Computed values

Q: What does DFT-LDA give for InGaS2 in R3m?
A: The average electron effective mass is 0.14 m0.

Q: What does DFT (PBEsol) give for Ca2BN2Cl in R-3m, rhombohedral?
A: The average electron effective mass is 0.44 m0.

Task: estimate the r2SCAN meta-GGA result for AgSbTe in C2/c, monoclinic.
Answer: average electron effective mass 0.20 m0

Q: What does optB86b-vdW give for Zn2CdSe2Te in Cmc21?
A: The average electron effective mass is 0.07 m0.

Task: estimate the r2SCAN+D3(BJ)-ATM result for Cd5MgS4Te2 in Pmm2.
Answer: average electron effective mass 0.15 m0

Task: estimate the r2SCAN meta-GGA result for LaYV2O8 in I-4m2.
Answer: average electron effective mass 1.22 m0

Q: What does DFT-LDA give for SrCa2I6 in P-6?
A: The average electron effective mass is 0.47 m0.

Q: What does r2SCAN+D3(BJ) give for WMo2S2Se4 in Cm, monoclinic (remark: doubtful)?
A: The average electron effective mass is 0.64 m0.

Q: What does AK13 give for Li2Be2PSb in P4mm, tetragonal (remark: doubtful)?
A: The average electron effective mass is 0.41 m0.

Task: estimate the r2SCAN meta-GGA result for Cs3KH4 in Cmmm, orthorhombic.
Answer: average electron effective mass 0.50 m0

Q: What does r2SCAN meta-GGA give for Cs2TaOBrCl4 in I4mm, tetragonal?
A: The average electron effective mass is 1.91 m0.

Q: What does MS0 give for KZnSH in R-3m, rhombohedral?
A: The average electron effective mass is 0.27 m0.

Task: estimate the r2SCAN meta-GGA result for Ca2SeH2 in I4/mmm, tetragonal.
Answer: average electron effective mass 0.50 m0

Task: estimate the r2SCAN+SOC result for ZnIn4P4S in R3m.
Answer: average electron effective mass 0.10 m0

Task: estimate the r2SCAN meta-GGA result for LiSbAs2 in I-42d, tetragonal (remark: doubtful).
Answer: average electron effective mass 0.52 m0

Q: What does v2-sregTM give for Ra2LaBiO6 in C2/m, monoclinic?
A: The average electron effective mass is 0.46 m0.

Task: estimate the r2SCAN meta-GGA result for Na4IrO4 in C2/m, monoclinic.
Answer: average electron effective mass 1.99 m0

Q: What does DFT (PBEsol) give for KNaCdS2 in P2/c, monoclinic?
A: The average electron effective mass is 0.33 m0.

Task: estimate the r2SCAN+D3(BJ)-ATM result for KRhO2 in P-3m1, trigonal.
Answer: average electron effective mass 1.07 m0

Q: What does r2SCAN meta-GGA give for SnPb2O6 in C2/m, monoclinic?
A: The average electron effective mass is 0.20 m0.

In the lab, SrO (Fm-3m) at ambient pressure shows an electron mass of 0.77 m_e (polaron, Hall mobility).
Task: estimate the r2SCAN meta-GGA result for B1 strontium monoxide (at 8 gigapascals).
Answer: average electron effective mass 0.49 m0

Task: estimate the TASK result for Sc3InAlN5 in Imm2 (remark: doubtful).
Answer: average electron effective mass 0.44 m0

Task: estimate the HSE06+D3(BJ) result for Sr4Te2Br3Cl in Cm, monoclinic (remark: doubtful).
Answer: average electron effective mass 0.46 m0

Q: What does WC give for lithium metatitanate in Cmmm, orthorhombic?
A: The average electron effective mass is 0.87 m0.

Task: estimate the SOGGA11 result for CaSnSeO6 in P312, trigonal.
Answer: average electron effective mass 0.73 m0

Task: estimate the DFT (PBEsol) result for TlLiCa3O4 in Cm, monoclinic.
Answer: average electron effective mass 0.83 m0

Q: What does r2SCAN meta-GGA give for Sr2SbH in P4/nmm, tetragonal?
A: The average electron effective mass is 0.52 m0.

Task: estimate the DFT (PBEsol) result for NaIF6 in R-3, rhombohedral (remark: doubtful).
Answer: average electron effective mass 2.92 m0

Q: What does DFT (PBEsol) give for Si3Ge3N8 in R-3m, rhombohedral?
A: The average electron effective mass is 0.37 m0.

Q: What does HSE06+D3(BJ) give for Bi4S4ICl3 in P3m1?
A: The average electron effective mass is 0.44 m0.

Q: What does r2SCAN meta-GGA give for Hg2Tl4Cl3F in C222, orthorhombic (remark: doubtful)?
A: The average electron effective mass is 0.34 m0.

Task: estimate the AK13 result for Ga2AlNP2 in Imm2, orthorhombic.
Answer: average electron effective mass 0.20 m0